Simulation summary

With MACE-MPA-0 (machine-learned potential), we obtain for Pb6CdSe7 in I4/mmm, No. 139 (+1% biaxial strain in the (110) plane) an E_strain of 1.781 meV atom⁻¹ and an avg. in-plane stress (+ = tension) of 0.936 GPa.
Calculations on CoAl4 in I4/mmm (+2.25% shear strain between [110] and [001]) with HSE06 hybrid DFT yield a calculated energy band gap of 0.00 eV.
With HSE06 hybrid DFT, we obtain for AgCNS in C2/c, No. 15 (at 16 GPa) a calculated lowest direct bandgap of 2.953 eV.
Calculations on SbAsOS2 in Cmc2_1, No. 36 with rVV10 yield a density of 4.187 g/cm^3, a nearest-neighbor distance averaged over all atoms of 2.233 Å, a unit cell dimension a of 3.762 Å, a b of 13.98 Å, a lattice parameter c of 8.347 Å and an average distance from As to the nearest atom of 1.774 Å.
Calculations on Ta2Sn in I4/mmm with HSE06 hybrid DFT yield a mean atomic volume of 18.9 Å^3/atom.
Calculations on Mn3HgTe4 in Pm, No. 6 with SevenNet-l3i5 (machine-learned potential) (remark: not the ground state) yield a mean atomic volume of 33.7 Å^3/atom.
Calculations on Pt2Cu in C2/c, No. 15 with r2SCAN meta-GGA yield a mean atomic volume of 14.2 Å^3/atom.
Calculations on NaLa2TlTe4 in P2/m, No. 10 with r2SCAN meta-GGA yield a mean atomic volume of 37.0 Å^3/atom.
With AM05, we obtain for TaRu in P4/nmm, No. 129 (on the lattice of VRu) a calculated energy band gap of 0.00 eV.
With HSE06 hybrid DFT, we obtain for HfMoTi2N4 in Pmmm, No. 47 a calculated energy band gap of 0.00 eV.
With DFT (PBEsol), we obtain for In2BSb3 in P3m1, No. 156 (remark: without LO-TO splitting) a highest-frequency Γ mode without LO–TO splitting of 534 cm-1.
Calculations on BeTe in F-43m, No. 216 (+2.4% biaxial strain in the (110) plane) with r2SCAN meta-GGA yield a density of 4.814 g/cm^3, a nearest-neighbor distance averaged over all atoms of 2.466 Å, a minimum first-shell distance around Te of 2.466 Å, a maximum first-shell Te–neighbour separation r_max of 2.501 Å and a strain perpendicular to the (110) plane of -0.994 %. As measured, unstrained BeTe (zincblende, F-43m) has a density of 5.09 g/cm³ (calculated density).
Calculations on EuNi3 in R-3m with DFT (PBEsol) (remark: without LO-TO splitting) yield a highest-frequency Γ mode without LO–TO splitting of 292 cm-1.
With MACE-MPA-0 (machine-learned potential), we obtain for ScTiAg8 in P4/m, No. 83 a single-crystal elastic constant C44 of 48.46 GPa, a Poisson's ratio from the Hill-averaged bulk and shear moduli of 0.343, a longitudinal sound speed in the polycrystalline material of 3.891 km/s, a transverse wave speed cT in a polycrystalline solid of 1.903 km/s and a Debye temperature from elastic constants of 243.0 K.
With PET-OMat-S (machine-learned potential), we obtain for Ba2Au2Zn in Immm (remark: without LO-TO splitting) a highest-frequency Γ mode without LO–TO splitting of 158 cm-1.
With rVV10, we obtain for SnC2N2S2 in P-1, No. 2 an enthalpy of formation of 0.00 eV atom⁻¹.